DFT results

monoclinic CuSnZn₂O₄ (No. 10) was studied in MACE-MPA-0 (machine-learned potential), where its lowest optical phonon frequency at Γ (imaginary shown as negative) equals -76.10 cm^-1.
Within DFT (PBEsol), monoclinic Ge₃Si (No. 11) (-2% biaxial strain in the (001) plane) is found to have a lowest optical phonon frequency at Γ (imaginary shown as negative) of 41.50 cm^-1.
monoclinic K₂Li₂HfS₄ (No. 12) was studied in DFT (PBEsol), where its lowest optical phonon frequency at Γ (imaginary shown as negative) equals 70.45 cm^-1, its one-third of the trace of the high-frequency dielectric tensor equals 5.249 and its direction-averaged n(0) equals 2.291.
rhombohedral Li₃AuS₂ (No. 155) was studied in DFT (PBEsol), where its lowest optical phonon frequency at Γ (imaginary shown as negative) equals -101.5 cm^-1, its one-third of the trace of the high-frequency dielectric tensor equals 4.170, its direction-averaged n(0) equals 2.042 and its linear birefringence (e-ray index minus o-ray index) equals 0.366.
Within MACE-MPA-0 (machine-learned potential), cubic CdSrCrSnO₆ (No. 216) is found to have a lowest optical phonon frequency at Γ (imaginary shown as negative) of -238.8 cm^-1.
cubic CaMgPt₄ (No. 216) was studied in SevenNet-0 (machine-learned potential), where its lowest optical phonon frequency at Γ (imaginary shown as negative) equals 38.24 cm^-1.
Experimentally, NaN3 (R-3m) has an electronic permittivity of 2.2, a refractive index of 1.52 (along c) and a size of the birefringence of 0.36 (at 589 nm). rhombohedral NaN₃ was studied in DFT (PBEsol), where its lowest optical phonon frequency at Γ (imaginary shown as negative) equals 126.8 cm^-1, its one-third of the trace of the high-frequency dielectric tensor equals 2.346, its direction-averaged n(0) equals 1.532 and its linear birefringence (e-ray index minus o-ray index) equals 0.430.
Within PET-OMAD-S (machine-learned potential), monoclinic Ta₃Si₄Ge₂ (No. 5) is found to have a lowest optical phonon frequency at Γ (imaginary shown as negative) of 108.8 cm^-1.
Within SevenNet-l3i5 (machine-learned potential), rhombohedral KZn₂BO₃F₂ (No. 155) is found to have a lowest optical phonon frequency at Γ (imaginary shown as negative) of -27.42 cm^-1.
Within GFN1-xTB (tight binding), Pt7Al (Fm-3m) is found to have a lowest optical phonon frequency at Γ (imaginary shown as negative) of 77.03 cm^-1.
Within PET-OMat-S (machine-learned potential), Mn5FeAu2N2 (I4/mmm) is found to have a lowest optical phonon frequency at Γ (imaginary shown as negative) of 85.83 cm^-1.
tetragonal Au₄Bi₃Sb (No. 139) was studied in PET-OMat-S (machine-learned potential), where its lowest optical phonon frequency at Γ (imaginary shown as negative) equals 27.93 cm^-1.
hexagonal RbLiMoO₄ (No. 173) was studied in PET-OMat-S (machine-learned potential), where its lowest optical phonon frequency at Γ (imaginary shown as negative) equals 37.49 cm^-1.
Within DFT (PBEsol), trigonal Ag₂ClI (No. 156) (+0.5% uniaxial strain along [11-20]) is found to have a lowest optical phonon frequency at Γ (imaginary shown as negative) of 16.73 cm^-1.
trigonal Hf₆N₆TeS₂ (No. 162) was studied in hybrid DFT (HSE06), where its lowest optical phonon frequency at Γ (imaginary shown as negative) equals 38.47 cm^-1.
Within DFT (PBEsol), monoclinic CaCdCu₄O₆ (No. 11) is found to have a lowest optical phonon frequency at Γ (imaginary shown as negative) of 68.48 cm^-1.
Within DFT (PBEsol), orthorhombic MgCdNi₄Ga₂ (No. 65) (remark: doubtful: it relaxed to a cell whose proportions differ from the given one's by over 8%) is found to have a lowest optical phonon frequency at Γ (imaginary shown as negative) of 75.93 cm^-1.
orthorhombic Al₂TaN₃O (No. 71) was studied in MACE-MPA-0 (machine-learned potential), where its lowest optical phonon frequency at Γ (imaginary shown as negative) equals -343.5 cm^-1.
monoclinic TaAsP (No. 13) was studied in PET-MAD-S 1.6 (machine-learned potential), where its lowest optical phonon frequency at Γ (imaginary shown as negative) equals 100.2 cm^-1.
tetragonal LuScCu₂O₂Se₂ (No. 99) was studied in DFT (PBEsol), where its lowest optical phonon frequency at Γ (imaginary shown as negative) equals 50.26 cm^-1, its strong-absorption onset (α = 10 μm⁻¹) equals 2.010 eV, its reflectivity R(λ = 589 nm) equals 36.46 %, its refractive index at 589 nm equals 3.884, its absorption index k at 589 nm equals 0.773 and its refractive index at 193 nm equals 2.129.
rhombohedral Mg₂ZrSnO₆ (No. 146) was studied in DFT (PBEsol), where its lowest optical phonon frequency at Γ (imaginary shown as negative) equals 191.8 cm^-1, its one-third of the trace of the high-frequency dielectric tensor equals 4.152, its direction-averaged n(0) equals 2.038 and its linear birefringence (e-ray index minus o-ray index) equals -0.024.
Within MACE-MPA-0 (machine-learned potential), tetragonal CoPtRh₃Al₃ (No. 99) is found to have a lowest optical phonon frequency at Γ (imaginary shown as negative) of 74.98 cm^-1.
Within SevenNet-l3i5 (machine-learned potential), HfTi2V2N5 (R3m) is found to have a lowest optical phonon frequency at Γ (imaginary shown as negative) of 77.21 cm^-1.
Within PET-OMat-S (machine-learned potential), Sc2MnTiO6 (R3) is found to have a lowest optical phonon frequency at Γ (imaginary shown as negative) of 141.9 cm^-1.